Computed values

rhombohedral bismuth scandium aluminum oxide Bi2ScAlO6 [R3, No. 146], (0001) in-plane biaxial strain of +1.5% by GGA-PBEsol -> lowest optical phonon at the zone centre (negative if imaginary) 71.84 cm⁻¹, mean electronic relative permittivity 6.223, long-wavelength refractive index (mean over directions) 2.495, birefringence (extraordinary less ordinary index) -0.077
trigonal S [P3_221, No. 154], strained +2.4% in shear between [1-100] and [11-20] by rVV10 -> lowest optical phonon at the zone centre (negative if imaginary) 19.21 cm⁻¹
Mo2SSe2Te [R3m], -1.2% biaxial strain in the (0001) plane by r2SCAN+D3(BJ) -> lowest optical phonon at the zone centre (negative if imaginary) 27.12 cm⁻¹
orthorhombic BaBrTe [Immm, No. 71] by GGA-PBEsol -> lowest optical phonon at the zone centre (negative if imaginary) -26.31 cm⁻¹
rhombohedral scandium indium sulfide Sc2InS [R3m, No. 160] by GGA-PBEsol -> lowest optical phonon at the zone centre (negative if imaginary) 87.56 cm⁻¹, resistivity from phonons at 300 K (in the basal plane) 22.49 μΩ cm, resistivity from phonons at 300 K (along c) 48.20 μΩ cm, electron-phonon coupling constant λ 0.281, electrons' mean free path at 300 K 7.556 nm
hcp Ni [P63/mmc], +4.5% shear strain between [1-100] and [11-20] by CHGNet 0.3.0 (machine-learned potential) -> lowest optical phonon at the zone centre (negative if imaginary) 124.4 cm⁻¹
trigonal ZnIr2Sn2 intermetallic [P-3m1, No. 164], keeping the MgIr2Sn2 lattice by HSE -> lowest optical phonon at the zone centre (negative if imaginary) 65.27 cm⁻¹
tetragonal barium hafnium oxide Ba4Hf3O10 [I4/mmm, No. 139] by PET-OMat-S (machine-learned potential) -> lowest optical phonon at the zone centre (negative if imaginary) 51.49 cm⁻¹
tetragonal CoPdSn4 intermetallic [P4/mmm, No. 123] by HSE03 -> lowest optical phonon at the zone centre (negative if imaginary) 76.65 cm⁻¹
hexagonal BaAgSn intermetallic [P-6m2, No. 187] by GGA-PBEsol -> lowest optical phonon at the zone centre (negative if imaginary) 86.29 cm⁻¹
trigonal Br6CsGeSb [P312, No. 149] by PET-OMAD-S (machine-learned potential) -> lowest optical phonon at the zone centre (negative if imaginary) 19.00 cm⁻¹
rhombohedral Mg4CuAg2 intermetallic [R-3m, No. 166] by GGA-PBEsol -> lowest optical phonon at the zone centre (negative if imaginary) 62.29 cm⁻¹, resistivity from phonons at 300 K (in the basal plane) 5.706 μΩ cm, resistivity from phonons at 300 K (along c) 9.047 μΩ cm, electron-phonon coupling constant λ 0.243, electrons' mean free path at 300 K 20.34 nm